Computed values

Within r2SCAN, TmHfS (Pnma) is found to have a ρ$_{calc}$ of 9.69 g/cc, an energy relative to the most stable decomposition products of 247 meV/atom and a density of states at the Fermi level of 0.61 per eV per atom.
K2TeCl2F4 (I4/mmm) was studied in r2SCAN+rVV10, where its ρ$_{calc}$ equals 2.76 g/cc, its energy relative to the most stable decomposition products equals 88 meV/atom and its cohesive energy of the solid equals 3.42 eV per atom.
Co$_{2}$NiPt (P4$_{2}$/mmc) was studied in r2SCAN, where its ρ$_{calc}$ equals 12.78 g/cc, its cohesive energy of the solid equals 5.05 eV per atom and its density of states at the Fermi level equals 0.696 per eV per atom.
Na$_{2}$MgMnSe$_{4}$ (C2/m) was studied in r2SCAN, where its ρ$_{calc}$ equals 4.24 g/cc, its cohesive energy of the solid equals 3.24 eV per atom and its density of states at the Fermi level equals 0.223 per eV per atom.
Within r2SCAN, half-Heusler NaMgP (F-43m) is found to have a ρ$_{calc}$ of 2.06 g/cc, an energy relative to the most stable decomposition products of 92 meV/atom and a cohesive energy of the solid of 2.74 eV per atom.
Within r2SCAN+U, WAgF8 (P4/nmm, #129) is found to have a ρ$_{calc}$ of 3.30 g/cc and an energy relative to the most stable decomposition products of 59 meV/atom.
Within r2SCAN+rVV10, anti-ThCr2Si2-type La$_{2}$BiO$_{2}$ is found to have a ρ$_{calc}$ of 7.39 g/cc, an energy relative to the most stable decomposition products of -104 meV/atom, a cohesive energy of the solid of 6.30 eV per atom and a density of states at the Fermi level of 0.15 per eV per atom.
Within r2SCAN, K$_{3}$TaSe$_{6}$ (P1) (nonmagnetic calculation) is found to have a ρ$_{calc}$ of 3.93 g/cc and a cohesive energy of the solid of 3.59 eV per atom.
α-cesium tin bromide was studied in r2SCAN, where its ρ$_{calc}$ equals 4.12 g/cc.
Ni$_{2}$SbTe$_{2}$ (P6$_{3}$/mmc) was studied in r2SCAN+rVV10, where its ρ$_{calc}$ equals 7.88 g/cc, its energy relative to the most stable decomposition products equals -29 meV/atom, its cohesive energy of the solid equals 3.81 eV per atom and its density of states at the Fermi level equals 0.43 per eV per atom.
Within r2SCAN+rVV10, TaNbO$_{3}$F$_{4}$ (P2$_{1}$) is found to have a ρ$_{calc}$ of 5.74 g/cc and a cohesive energy of the solid of 6.22 eV per atom.
half-Heusler TiPdSn (F-43m) was studied in r2SCAN, where its ρ$_{calc}$ equals 7.72 g/cc, its energy relative to the most stable decomposition products equals -104 meV/atom and its cohesive energy of the solid equals 4.65 eV per atom.
LaGdO$_{3}$ (lanthanum gadolinium oxide) (P3m1) was studied in r2SCAN, where its ρ$_{calc}$ equals 7.46 g/cc and its cohesive energy of the solid equals 6.97 eV per atom.
Within r2SCAN+U, Ni$_{9}$O$_{10}$ (C2/m) is found to have a ρ$_{calc}$ of 6.36 g/cc and a density of states at the Fermi level of 0.16 per eV per atom.
Within r2SCAN+D4, LuCuSe$_{2}$ (P-4n2) is found to have a ρ$_{calc}$ of 7.54 g/cc. In experiments on LuCuSe2 (trigonal, P-3), the density is 7.35 g/cm³ (X-ray).
Within r2SCAN+U, Zr$_{8}$Mo$_{4}$O$_{15}$(O$_{2}$)(PO$_{4}$)$_{8}$ (P1) is found to have a ρ$_{calc}$ of 3.15 g/cc.
Ba2CoAs2 (C2/m) was studied in r2SCAN, where its ρ$_{calc}$ equals 5.37 g/cc, its energy relative to the most stable decomposition products equals 110 meV/atom and its cohesive energy of the solid equals 3.84 eV per atom.
ReBe3 (P63/mmc) was studied in PBE, where its ρ$_{calc}$ equals 9.11 g/cc, its cohesive energy of the solid equals 4.83 eV per atom and its density of states at the Fermi level equals 0.44 per eV per atom.
Gd$_{6}$Ir$_{2}$Al (Immm) was studied in r2SCAN, where its ρ$_{calc}$ equals 9.55 g/cc, its energy relative to the most stable decomposition products equals 32 meV/atom, its cohesive energy of the solid equals 5.22 eV per atom and its density of states at the Fermi level equals 0.75 per eV per atom.
LaHSe (P6$_{3}$/mmc) was studied in r2SCAN, where its ρ$_{calc}$ equals 6.12 g/cc and its energy relative to the most stable decomposition products equals -101 meV/atom.
Within PBE, Rb2Se (P63mc) is found to have a ρ$_{calc}$ of 3.16 g/cc and a cohesive energy of the solid of 2.42 eV per atom. Measurements on Rb2Se (Fm-3m) find a cohesive energy of 2.78 eV per atom (heats of formation). Measurements on Rb2Se (cubic, Fm-3m) find a density of 3.22 g/cm³ (298 K).
Within r2SCAN, KNaNbOF$_{5}$ (Pna2$_{1}$) is found to have a ρ$_{calc}$ of 3.12 g/cc, an energy relative to the most stable decomposition products of 4 meV/atom and a cohesive energy of the solid of 4.97 eV per atom.
Sr2FeO3Cl (P4/nmm) was studied in r2SCAN+U+rVV10, where its ρ$_{calc}$ equals 4.78 g/cc and its energy relative to the most stable decomposition products equals -27 meV/atom.
Within PBE, Co$_{2}$GaAl$_{5}$ (P-6m2) is found to have a ρ$_{calc}$ of 4.73 g/cc, an energy relative to the most stable decomposition products of 38 meV/atom, a cohesive energy of the solid of 4.09 eV per atom and a density of states at the Fermi level of 0.20 per eV per atom.